When the reaction Ta(N(CH3)2)(NH2)* + H* → Ta(NH2)* + HN(CH3)2* on N-terminated ε-TaN(10-11) is calculated with r2SCAN+rVV10//rev-vdW-DF2 (remark: the same calculation in rev-vdW-DF2 missed its lab check), the Ea relative to separately adsorbed reactants is 2.43 eV.
When TiO2:La,H (rutile, 1 La_Ti + 1 H_i in 16 f.u.) (most stable configuration found, cell and ions fully relaxed, P1 symmetry, ideal rutile axes (a ≤ b)) is calculated with r2SCAN+rVV10 (remark: this method missed its lab check; the rutile cell is partly reconstructed; the rutile cell can't hold a distortion that may lower it; the cell is polar, so this may be a frozen ferroelectric's response; undoped rutile TiO2 comes out much too soft), the soft-mode frequency ωs in the a direction is 111 cm^-1, the soft-mode frequency ωs in the b direction is 49 cm^-1, the ω_soft (E ∥ c) is 68 cm^-1, the Δε_soft/ε_ion along a is 0.18, the Δε_soft/ε_ion along b is 0.30 and the soft-mode share of the c-axis lattice permittivity is 0.23.